[DD-r2SCAN + one-dimensional multiphonon theory with HSE06 coupling] bixbyite In2O3 (Ia-3), interstitial H next to interstitial O, net spin 1 μB at charge +2 and 0 μB at charge +1, in a metastable form at charge +1 (remark: the pair isn't bound at some charges; the host also self-traps holes; the repulsion is overstated; such values missed their lab check badly, and real capture can be far faster): direct multiphonon capture cross-section at 300 K (hole capture at charge +1) = 3.5e-20 cm²
[DD-r2SCAN] beta-Ga2O3, Ca–vacancy complex (Ca(Ga)–V(Ga)), first Ga site 4-coordinate by O, mean 1.84 Å, second Ga site 6-coordinate by O, mean 2.00 Å, spin-only moments 1 μB (charge +1) and 2 μB (charge 0) (remark: the same atoms are lower as another defect; the spin is unsure; may be a broken-symmetry spin state; such values missed their lab check): vertical emission energy if radiative (electron capture at charge +1) = 2.23 eV, vertical photoionization energy (electron release from charge 0) = 5.02 eV
[ωB97M-V//ωB97X-D3(BJ)] gas-phase ion-pair formation e⁻ + AlH(NMe2) → AlH⁻ + NMe2⁺ (rearranged) + e⁻ (remark: not checked against measurements): thermochemical threshold energy at 0 K = 8.01 eV
[r2SCAN molecular dynamics] rearranged form of amorphous Al2O3 with OH, recoil ejection of Al from the surface, kick along the outward normal to the Al atom, which has 4 Al-O bonds to the surface and lies 3.04 Å below the highest atom, 1.11 nm² cell at 0 K, one trajectory after a recoil of 20.33 eV (remark: a learned potential made the glass): rise of the Al (at 42.95 fs) = 3.53 Å, rise of the Al (at 53.45 fs) = 4.04 Å, rise of the Al (at 64.81 fs) = 4.52 Å, rise of the Al (at 78.26 fs) = 5.03 Å
[r2SCAN+rVV10] isolated Al(ads) on biaxially strained Ir(111) (ε = −3%, compressive): distance to the nearest Ir atom (at the easiest hop's saddle) = 2.40 Å, height above the clean surface's outermost atom (at the easiest hop's saddle) = 2.03 Å, Bader charge (at the easiest hop's saddle) = 1.32 e, magnitude of its Hirshfeld spin moment (at the easiest hop's saddle) = 0.39 μB
[r2SCAN meta-GGA] indium gallium oxide (amorphous, 1 In per 2 Ga), In atom (bonded to 6 O; 3.79 Å from the defect) at interstitial H (charge -1; as H on metal; nearest metals In at 1.9 Å, In at 2.0 Å, Ga at 3.2 Å, Ga at 3.2 Å and In at 3.5 Å) (remark: not checked against measurements; a learned potential made the glass; usually not the lowest form at this charge; includes a lasting rearrangement of the glass; without the cell's charged background, about 0.2 eV higher per unit of positive charge; with the core hole its sign may differ): initial-state In 1s binding-energy shift (relative to its element's mean in the defect-free film) = 0.21 eV, initial-state In 1s binding-energy shift (relative to the same atom without the defect) = 0.17 eV
[RPBE//rev-vdW-DF2] reaction Al(N(CH3)2)2(Me-amd)* → Al(N(CH3)2)(Me-amd)* + N(CH3)2* on Al/Cu-terminated θ-CuAl2(101), Me-amd: N,N'-dimethylacetamidinate (remark: this method puts whole depositions too far uphill): reaction energy (each species adsorbed separately) = -0.83 eV
[HSE06 ΔSCF on r2SCAN+rVV10 geometries] hydroxyl-terminated wurtzite ZnO(0001) with bridging OH at a surface density of 5.6 nm⁻², Zr atom (in C9H17N2Zr; bonded to 2 N and 5 C, and to 2 O of the surface) of the adsorbed product of the step O-H* + ZrCp(NMe2)3 → O-Zr(C5H5)(NMe2)2* + HNMe2, surface coverage 0.92 nm⁻² (remark: its lab check passed, but had no case like this; the slab has an unscreened polarization field; the slab's own field lowers the top's lines by roughly 0.2 eV against the substrate's; its calibration, in a metal, may not carry over; the product may have lower forms; less sure for a transition metal in a compound): core-level Zr 3d5/2 binding energy (from the vacuum level of the adsorbate-free surface, calibrated to one measured line) = 183.78 eV